Q: What does the learned potential PET-MAD, at its own relaxed structure and not DFT's give for Li2CuTaSe4 in I222?
A: The volume V after geometry optimisation with a machine-learned force field is 24.72 Å³ per atom, the ML-potential energy of formation for structures optimised with the same potential is -0.952 eV atom⁻¹ and the energy relative to competing phases from a machine-learning potential at its own optimized geometries is 33 meV atom⁻¹.

Task: estimate the the learned potential PET-MAD, at its own relaxed structure and not DFT's result for Pt7Al8 in R-3.
Answer: volume V after geometry optimisation with a machine-learned force field 16.24 Å³ per atom, ML-potential energy of formation for structures optimised with the same potential -0.976 eV atom⁻¹ and energy relative to competing phases from a machine-learning potential at its own optimized geometries 120 meV atom⁻¹

Task: estimate the the learned potential PET-OMATPES, at its own relaxed structure and not DFT's result for Be₇Co₁₆W₆ in Fm3̄m.
Answer: volume V after geometry optimisation with a machine-learned force field 10.39 Å³ per atom, ML-potential energy of formation for structures optimised with the same potential -0.035 eV atom⁻¹ and energy relative to competing phases from a machine-learning potential at its own optimized geometries 89 meV atom⁻¹

Task: estimate the the learned potential PET-MAD, at its own relaxed structure and not DFT's result for ThPtCl in P3̄m1.
Answer: volume V after geometry optimisation with a machine-learned force field 27.55 Å³ per atom, ML-potential energy of formation for structures optimised with the same potential -1.741 eV atom⁻¹ and energy relative to competing phases from a machine-learning potential at its own optimized geometries 117 meV atom⁻¹

Q: What does the learned potential PET-OMATPES, at its own relaxed structure and not DFT's give for MnNiC₂N₂ in P3m1?
A: The volume V after geometry optimisation with a machine-learned force field is 10.58 Å³ per atom, the ML-potential energy of formation for structures optimised with the same potential is 0.121 eV atom⁻¹ and the energy relative to competing phases from a machine-learning potential at its own optimized geometries is 336 meV atom⁻¹.

Q: What does the learned potential PET-OMATPES, at its own relaxed structure and not DFT's give for UO₄H₃ in R3m?
A: The volume V after geometry optimisation with a machine-learned force field is 9.77 Å³ per atom, the ML-potential energy of formation for structures optimised with the same potential is -1.996 eV atom⁻¹ and the energy relative to competing phases from a machine-learning potential at its own optimized geometries is 136 meV atom⁻¹.

Task: estimate the the learned potential PET-MAD, at its own relaxed structure and not DFT's result for CuBa₂O₂F₂ in I4/mmm.
Answer: volume V after geometry optimisation with a machine-learned force field 15.98 Å³ per atom, ML-potential energy of formation for structures optimised with the same potential -2.865 eV atom⁻¹ and energy relative to competing phases from a machine-learning potential at its own optimized geometries 9 meV atom⁻¹

Q: What does the learned potential PET-MAD, at its own relaxed structure and not DFT's give for RuNbTi₂ in P4/mmm?
A: The volume V after geometry optimisation with a machine-learned force field is 16.12 Å³ per atom, the ML-potential energy of formation for structures optimised with the same potential is -0.431 eV atom⁻¹ and the energy relative to competing phases from a machine-learning potential at its own optimized geometries is 25 meV atom⁻¹.